Computed values

crystal, symmetry, case, theory, remark, result, measured
CrSi2 (chromium disilicide), "P4/mmm, #123", -, DFT (r2SCAN), not the ground state, density of states within about 0.2 eV of the Fermi energy 0.252 states/eV per atom; ⟨v_F⟩ 5.264 10⁵ m/s; spin polarisation in the vicinity of the Fermi level -65.25 %; G_H 112.3 GPa; Hill-averaged Young's modulus 273.6 GPa; C11 288.6 GPa, "CrSi2 (P6222): shear modulus 147 GPa, Young's modulus 347 GPa"
ordered Hf3Zr0.5Ti0.5As, "P4/mmm, #123", -, DFT (PBEsol), -, density of states within about 0.2 eV of the Fermi energy 0.998 states/eV per atom, -
ordered Cd0.6Zn0.4Se0.4Te0.6, "R3m, #160", -, DFT (r2SCAN), -, ΔE_f -0.6 eV per atom, -
Al4In2As5Sb, "P3m1, #156", -, DFT (PBEsol), -, K_0 63 GPa, -
CdSiN2, "I-42d, #122", -2.4% (001) biaxial strain, hybrid DFT (HSE06), -, calculated energy gap 3.1 eV, -
TiNi4Pt5, P4/mmm, -, EAM (force field), -, cell volume per atom 13 Å³ per atom, -
Sr4WSnO8, P4/mmm, +4.5% uniaxial strain along [100], DFT (PBEsol), -, calculated energy gap 0.0 eV, -
YTaO4, P-4m2, -, DFT (r2SCAN), doubtful, harmonic mean of the directional hole effective masses 1.380 m₀, -